Calculated properties

According to r2SCAN, LiTiO2 (space group I41/amd) has a maximum local magnetic moment of 0.29 Bohr magnetons, a volume magnetization μ0M of 0.00 T, a magnitude of the spin polarization at the Fermi level of 0.00 % and an energy advantage of parallel spin alignment over the best alternative arrangement of -5 meV per magnetic atom.
According to r2SCAN+U, Fe2W3O12 (space group Pbcn) has a maximum local magnetic moment of 4.05 Bohr magnetons, a volume magnetization μ0M of 0.00 T and an energy advantage of parallel spin alignment over the best alternative arrangement of -5 meV per magnetic atom.
According to r2SCAN+U, MgV2Si4O10(OH)F (space group P1) has a maximum local magnetic moment of 2.22 Bohr magnetons, a volume magnetization μ0M of 0.00 T and an energy advantage of parallel spin alignment over the best alternative arrangement of -113 meV per magnetic atom.
At the r2SCAN+U+rVV10 level, Ca4Ag7Co15Mn6O42 (space group P3) (remark: the magnetic order is undecided) shows a maximum local magnetic moment of 2.60 Bohr magnetons, a volume magnetization μ0M of 0.27 T and an energy advantage of parallel spin alignment over the best alternative arrangement of 0.0 meV per magnetic atom.
At the r2SCAN level, ThCr4C4 (space group I4/m) shows a maximum local magnetic moment of 1.39 Bohr magnetons, a volume magnetization μ0M of 0.00 T, a magnitude of the spin polarization at the Fermi level of 0.00 % and an energy advantage of parallel spin alignment over the best alternative arrangement of -22 meV per magnetic atom.
According to r2SCAN+U, CaVSi2O6 (space group C2/c) has a maximum local magnetic moment of 2.23 Bohr magnetons, a volume magnetization μ0M of 0.00 T and an energy advantage of parallel spin alignment over the best alternative arrangement of -71 meV per magnetic atom.
At the r2SCAN level, LaCeO2 (space group R-3m) shows a maximum local magnetic moment of 0.79 Bohr magnetons, a volume magnetization μ0M of 0.00 T, a magnitude of the spin polarization at the Fermi level of 0.00 % and an energy advantage of parallel spin alignment over the best alternative arrangement of -16 meV per magnetic atom.
According to r2SCAN, Sr6Mo5O20(AsO4) (space group P-1) (remark: the magnetic order is undecided) has a maximum local magnetic moment of 0.49 Bohr magnetons, a volume magnetization μ0M of 0.02 T and an energy advantage of parallel spin alignment over the best alternative arrangement of 0.0 meV per magnetic atom.
According to r2SCAN, L10 NiCu (space group P4/mmm) has a maximum local magnetic moment of 0.37 Bohr magnetons, a volume magnetization μ0M of 0.19 T, a magnitude of the spin polarization at the Fermi level of 57 % and an energy advantage of parallel spin alignment over the best alternative arrangement of 7 meV per magnetic atom.
According to r2SCAN+rVV10, CoNi2Bi2S2 (space group C2/m) has a maximum local magnetic moment of 0.73 Bohr magnetons, a volume magnetization μ0M of 0.00 T, a magnitude of the spin polarization at the Fermi level of 0.00 % and an energy advantage of parallel spin alignment over the best alternative arrangement of -12 meV per magnetic atom.
According to r2SCAN, Gd3Ir (space group Pnma) has a maximum local magnetic moment of 7.20 Bohr magnetons, a volume magnetization μ0M of 2.39 T, a magnitude of the spin polarization at the Fermi level of 24 % and an energy advantage of parallel spin alignment over the best alternative arrangement of 6 meV per magnetic atom.
According to r2SCAN, AgZrO3 (space group P-1) (remark: the magnetic order is undecided) has a maximum local magnetic moment of 0.41 Bohr magnetons and a volume magnetization μ0M of 0.00 T.
At the r2SCAN+rVV10 level, CsNd8Co8Si8 (space group Cmmm) (remark: 4f moments left out) shows a maximum local magnetic moment of 0.73 Bohr magnetons, a volume magnetization μ0M of 0.00 T, a magnitude of the spin polarization at the Fermi level of 0.00 % and an energy advantage of parallel spin alignment over the best alternative arrangement of -12 meV per magnetic atom.
According to r2SCAN, Ba7GdZr2Ti6O23N (space group Cm) (remark: the magnetic order is undecided) has a maximum local magnetic moment of 6.87 Bohr magnetons, a volume magnetization μ0M of 0.15 T and an energy advantage of parallel spin alignment over the best alternative arrangement of 0.0 meV per magnetic atom.
According to r2SCAN, NiW2O6 (space group P42/mnm) has a maximum local magnetic moment of 1.54 Bohr magnetons, a volume magnetization μ0M of 0.00 T and an energy advantage of parallel spin alignment over the best alternative arrangement of -11 meV per magnetic atom.
At the r2SCAN+U level, La7Ni8InO16(O2)8 (space group P1) shows a maximum local magnetic moment of 0.96 Bohr magnetons, a volume magnetization μ0M of 0.00 T and an energy advantage of parallel spin alignment over the best alternative arrangement of -5 meV per magnetic atom.